Q: What does GGA-PBEsol give for Mn2PF in R-3m (on the lattice of Ni2PF)?
A: The N(E) within ~0.2 eV of EF is 0.892 states/eV per atom, the average Fermi velocity is 1.983 10⁵ m/s, the spin polarisation near the Fermi level is -40.29 % and the maximum spin magnetic moment on a single atom is 2.589 μB.

Q: What does LDA give for 1T-niobium(IV) selenide?
A: The N(E) within ~0.2 eV of EF is 0.638 states/eV per atom and the average Fermi velocity is 4.364 10⁵ m/s.

Task: estimate the optB88-vdW result for hcp Hf in P63/mmc.
Answer: N(E) within ~0.2 eV of EF 0.817 states/eV per atom

Task: estimate the LDA result for VMoS3Se in #156.
Answer: N(E) within ~0.2 eV of EF 0.541 states/eV per atom, maximum spin magnetic moment on a single atom 0.003 μB and spin polarisation near the Fermi level -15.95 %

Task: estimate the LAK result for SrV2As2 in #164.
Answer: N(E) within ~0.2 eV of EF 0.425 states/eV per atom

Task: estimate the GGA-PBE result for Ba2RuTaO6 in P4/mmm (+1% biaxial strain in the (001) plane).
Answer: N(E) within ~0.2 eV of EF 0.285 states/eV per atom, spin polarisation near the Fermi level -43.05 %, maximum spin magnetic moment on a single atom 0.853 μB, total energy per atom referenced to zero strain 2.761 meV atom⁻¹ and mean biaxial stress (tension positive) 3.453 GPa

Q: What does PW91 give for AgAl in P-6m2 (+1.6% biaxial strain in the (0001) plane)?
A: The N(E) within ~0.2 eV of EF is 0.277 states/eV per atom, the average Fermi velocity is 9.995 10⁵ m/s, the total energy per atom referenced to zero strain is 3.164 meV atom⁻¹ and the mean biaxial stress (tension positive) is 1.846 GPa.

Task: estimate the r²SCAN result for CoPd3Ge2Si2 in #6.
Answer: N(E) within ~0.2 eV of EF 0.278 states/eV per atom